Simulation summary

Crystal, Space group, System, Functional, Shear modulus [GPa], Young's modulus [GPa]
CrB-type CaSi, -, -, r²SCAN, 42, 101
Sc2TiBeC4, Immm, -, r²SCAN, 146, 348
V4NiB4H, Imm2, -, r²SCAN, 186, 454
CrB-type YGe, -, -, r²SCAN, 60, 145
MgCu4In, F-43m, -, PBE, 33, 89
BaEuSn2O6, Cmmm, -, r²SCAN, 90.7, 228
LiBF4, Cc, -, r²SCAN, 2.9, 7
Mo3Si2, P4/mbm, spin-restricted, PBE, 89, 236
KMgAlWO6, P312, -, r2SCAN+rVV10, 34.2, 87.8
CsTaF6, Fm-3m, -, r²SCAN, 4, 10
K2Co2O5, C2/m, -, r2SCAN+U, 33, 84
BaMgSn, P4/nmm, -, r²SCAN, 22, 55